Calculated properties

According to hybrid DFT (HSE06), Mg-site Cu in ordered Mg0.5Zn0.5Se [#115] (ordered alloy) has a shortest Cu–Se separation, defect charge +1 of 2.41 Å, a distance of the Cu atom from the lattice site, charge +1 of 0.01 Å, a shortest Cu–Se separation, defect charge 0 of 2.41 Å, a distance of the Cu atom from the lattice site, charge 0 of 0.01 Å, a shortest Cu–Se separation, defect charge -1 of 2.44 Å and a distance of the Cu atom from the lattice site, charge -1 of 0.01 Å.